ordered Ba<sub>0.25</sub>Ca<sub>1.75</sub>Zr<sub>3</sub>O<sub>8</sub> [No. 8]
functional: r2SCAN
volumetric mass density: 4.43 g/cm3
energy relative to the most stable decomposition products: 72 meV/atom
cohesion energy: 6.94 eV atom⁻¹

FeRh<sub>4</sub>Ge<sub>2</sub> (iron rhodium germanide) [No. 166]
functional: r2SCAN
volumetric mass density: 10.08 g/cm3
energy relative to the most stable decomposition products: -24 meV/atom
cohesion energy: 5.34 eV atom⁻¹
density of states at the Fermi level: 0.29 per eV per atom

BaLi<sub>2</sub>GeS<sub>4</sub> [No. 121]
functional: r2SCAN
volumetric mass density: 3.23 g/cm3
energy relative to the most stable decomposition products: -24 meV/atom
cohesion energy: 4.05 eV atom⁻¹
measured: density 3.303 g/cm³ (tetragonal, X-ray density)

Sr-Au-Zn compound Sr<sub>2</sub>AuZn [No. 38]
functional: r2SCAN+rVV10
volumetric mass density: 6.12 g/cm3
energy relative to the most stable decomposition products: 8 meV/atom
cohesion energy: 2.84 eV atom⁻¹
density of states at the Fermi level: 0.62 per eV per atom

ordered Mg<sub>0.4</sub>Zn<sub>0.6</sub> [No. 166]
functional: r2SCAN
volumetric mass density: 4.89 g/cm3
energy relative to the most stable decomposition products: 12 meV/atom
cohesion energy: 1.70 eV atom⁻¹
density of states at the Fermi level: 0.27 per eV per atom

LaSnO (lanthanum tin oxide) [No. 129]
functional: r2SCAN
volumetric mass density: 6.46 g/cm3
energy relative to the most stable decomposition products: -65 meV/atom
cohesion energy: 5.69 eV atom⁻¹
density of states at the Fermi level: 0.20 per eV per atom

Ca<sub>4</sub>ZnO<sub>5</sub> (calcium zinc oxide) [No. 79]
functional: r2SCAN+rVV10
volumetric mass density: 3.94 g/cm3
energy relative to the most stable decomposition products: 58 meV/atom
cohesion energy: 5.38 eV atom⁻¹

CaPtP (calcium platinum phosphide) [No. 109]
functional: r2SCAN
volumetric mass density: 7.55 g/cm3
energy relative to the most stable decomposition products: 16 meV/atom
cohesion energy: 4.99 eV atom⁻¹
density of states at the Fermi level: 0.31 per eV per atom

AgPb<sub>11</sub>Sn<sub>4</sub>Te<sub>16</sub> (silver lead tin telluride) [No. 139]
functional: PBEsol
volumetric mass density: 7.91 g/cm3
energy relative to the most stable decomposition products: 24 meV/atom
density of states at the Fermi level: 0.34 per eV per atom

Ba<sub>2</sub>Si (barium silicide) [No. 62]
functional: r2SCAN+rVV10
volumetric mass density: 4.44 g/cm3
energy relative to the most stable decomposition products: -40 meV/atom
cohesion energy: 3.56 eV atom⁻¹

Rb<sub>4</sub>SCl<sub>2</sub> [No. 141]
functional: r2SCAN+rVV10
volumetric mass density: 2.87 g/cm3
energy relative to the most stable decomposition products: 41 meV/atom
cohesion energy: 3.08 eV atom⁻¹

Na<sub>2</sub>MgHfO<sub>4</sub> (sodium magnesium hafnium oxide) [No. 10]
functional: r2SCAN
volumetric mass density: 5.65 g/cm3
energy relative to the most stable decomposition products: 39 meV/atom
cohesion energy: 5.54 eV atom⁻¹